TaMoNiAl (F-43m), +1.5% uniaxial strain along [001], other dimensions held | HSE06 | DOS within ~0.2 eV of EF 0.057 states/eV per atom